| Crystal | Symmetry | System | Theory | Remark | Result | measured |
|---|---|---|---|---|---|---|
| Al5Bi3Se3 | Pmm2 | - | SevenNet-l3i5 (machine-learned potential) | - | formation enthalpy -0.28 eV/atom | - |
| magnesium metasilicate post-perovskite | Cmcm, no. 63 | +2% uniaxial strain along [010] | DFT-PBEsol | - | theoretical lowest direct band-gap energy E_dir 4.747 eV | unstrained MgSiO3 (enstatite, Pbca): band gap 8.8 eV (300 K, normal-incidence specular reflectance) |
| ordered HgSe₀.₅S₀.₅ | P1, no. 1 | - | r2SCAN+D3(BJ) | - | average volume per atom 25.3 Å³/atom | - |
| Pd2AuAl3 | P4/mmm | - | r2SCAN+rVV10 | - | average volume per atom 14.7 Å³/atom | - |
| MgAgAs-type TiPtGe | - | -0.8% biaxial strain in the (001) plane | DFT-PBEsol | - | lowest Γ-point phonon frequency excluding acoustic modes (imaginary reported as negative) 199.7 1/cm | - |
| Cs₂SrGe₂Se₂S₂ | C2/m, no. 12 | on the lattice of Cs2SrSn2Se2S2 | mTASK | - | theoretical energy gap 1.93 eV | - |
| ordered Sn₀.₂Ge₀.₈Se₀.₈Te₀.₂ | R3m, no. 160 | -0.75% biaxial strain in the (0001) plane | DFT-HSE06 | - | theoretical energy gap 0.29 eV | - |
| CaZnMo₂O₈ | I4̄, no. 82 | - | DFT-r2SCAN | - | orientationally averaged electronic relative permittivity εr,∞ 4.387; polarization-averaged long-wavelength refractive index 2.095; extraordinary minus ordinary refractive index -0.023 | - |
| Ca2TaO4 | I4/mmm | at 2 GPa | DFT-r2SCAN | - | a-axis lattice constant 3.952 Å; cell parameter along the c axis 11.91 Å; ρ_calc 5.804 g cm⁻³; average nearest-neighbor distance 2.050 Å; Ca-site bond length averaged over the 9 nearest neighbours 2.662 Å | - |
| Hf4AlPC2 | P-6m2 | - | TM | - | average DOS within approximately ±0.2 eV of the Fermi level 0.395 states/eV per atom | - |
| YGaH₆ | R3̄m, no. 166 | +1% biaxial strain in the (0001) plane | SCAN+rVV10 | - | average volume per atom 8.5 Å³/atom | - |
| ordered CaIn₁.₅Ga₀.₅Te₄ | Pm, no. 6 | - | BLYP | - | average volume per atom 38.7 Å³/atom | - |
| La₂NiSb | Amm2, no. 38 | - | MACE-MPA-0 (machine-learned potential) | - | Hill-averaged shear modulus GH 23.14 GPa; polycrystalline Young's modulus (Hill) 59.94 GPa; Hill-averaged Poisson ratio 0.295; speed of sound (longitudinal, polycrystalline) 3.420 km/s; polycrystalline transverse sound velocity 1.845 km/s; Debye temperature from elastic constants 201.9 K | - |
| PdPtSi | F4̄3m, no. 216 | - | DFT-HSE06 | - | theoretical energy gap 0.00 eV | - |
| Ag₂CaPbCl₆ | R3, no. 146 | - | DFT-r2SCAN | - | a-axis lattice constant 7.008 Å; cell parameter along the c axis 18.96 Å; ρ_calc 4.174 g cm⁻³; average nearest-neighbor distance 2.711 Å | - |
| SbInO₃ | R3c, no. 161 | - | DFT-r2SCAN | doubtful | formation enthalpy -1.55 eV/atom | - |